Computed values

1. O6Pb2SnTi (No. 25): LDA hole mass (harmonic mean over directions) 0.531 m_e
2. O6Si2Ti (No. 5): PBE hole mass (harmonic mean over directions) 2.785 m_e
3. YAlO3 (Imma), -0.75% uniaxial strain along [100]: r²SCAN (remark: doubtful) hole mass (harmonic mean over directions) 0.997 m_e
4. ordered Ga0.4Al0.6As (No. 119), -1.6% equibiaxial strain in (001): PBE hole mass (harmonic mean over directions) 0.165 m_e, energy relative to the unstrained cell 4.299 meV/atom, mean in-plane stress, positive in tension -1.806 GPa
5. Ba2LaPaO6 (Fm-3m): PBEsol hole mass (harmonic mean over directions) 0.806 m_e
6. ordered Sc0.5In0.5N (No. 25), +1.5% (001) biaxial strain, out-of-plane dimension fixed: PBEsol (remark: doubtful) hole mass (harmonic mean over directions) 0.485 m_e, energy relative to the unstrained cell 7.289 meV/atom
7. cubic double perovskite MgO6Sr2Te (No. 225): RPBE (remark: doubtful) hole mass (harmonic mean over directions) 1.133 m_e
8. Mg3CdZn2Se6 (P3m1): revPBE hole mass (harmonic mean over directions) 0.479 m_e
9. As2O5 (Fdd2), -1.2% biaxial strain in the (100) plane: LDA (remark: doubtful) hole mass (harmonic mean over directions) 2.167 m_e
10. glaserite-type Cr2K3NaO8: PBEsol (remark: doubtful) hole mass (harmonic mean over directions) 4.309 m_e
11. In3N5Y2 (No. 166): PBE hole mass (harmonic mean over directions) 0.729 m_e
12. Ge6SeTe5 (Cm): WC hole mass (harmonic mean over directions) 0.255 m_e
13. GaN3ScY (No. 107): PBE (remark: doubtful) hole mass (harmonic mean over directions) 0.336 m_e
14. ordered Hf0.25Ti0.75O2 (No. 10), -0.5% equibiaxial strain in (001): PBEsol hole mass (harmonic mean over directions) 2.289 m_e, energy relative to the unstrained cell 0.595 meV/atom, mean in-plane stress, positive in tension -1.534 GPa
15. Cl6PbSi (No. 5), +1.2% uniaxial strain parallel to [100]: RPBE+D3 hole mass (harmonic mean over directions) 2.434 m_e
16. zinc-blende CdS (No. 216), -1.5% equibiaxial strain in (111): RPBE+D3 hole mass (harmonic mean over directions) 0.333 m_e; vs measured: unstrained CdS (wurtzite, zincblende): hole mass 0.8 m_e (300 K)
17. AlGaIn2O6 (No. 146), +1.6% equibiaxial strain in (0001): PBE (remark: doubtful) hole mass (harmonic mean over directions) 2.071 m_e
18. AlInO3 (No. 12), +4.5% [001] uniaxial strain, lateral dimensions fixed: WC (remark: doubtful) hole mass (harmonic mean over directions) 3.158 m_e
19. F4NaSc (No. 174), +2% (11-20) biaxial strain, out-of-plane dimension fixed: PBEsol (remark: doubtful) hole mass (harmonic mean over directions) 5.964 m_e
20. BiSbSe2Te (No. 160): MS2 hole mass (harmonic mean over directions) 0.131 m_e
21. N8Si3Zr3 (No. 146), -2.4% equibiaxial strain in (0001): PBEsol hole mass (harmonic mean over directions) 1.596 m_e, energy relative to the unstrained cell 15.77 meV/atom, mean in-plane stress, positive in tension -8.966 GPa
22. ordered MoSe1.25Te0.75 (No. 156): PBE+D3(BJ) (remark: doubtful: the gap is so narrow that the bands may be inverted) hole mass (harmonic mean over directions) 1.269 m_e
23. Ba2HfO6Zr (No. 123), -2.4% (110) biaxial strain, out-of-plane dimension fixed: SCAN (remark: doubtful) hole mass (harmonic mean over directions) 1.269 m_e
24. GaN5Sc3Y (No. 160): WC (remark: doubtful: the gap is so narrow that the bands may be inverted) hole mass (harmonic mean over directions) 0.574 m_e